[HSE06] Na3HoBr6 (space group R3) (remark: 4f levels left out): theoretical bandgap energy = 5.8 eV